First-principles data

Y3Pt4Ge4 in C2/m, neutral v_Ge (3-fold site), supercell of 33 atoms by r²SCAN -> DOS near EF (about ±0.4 eV) 0.364 states/eV per atom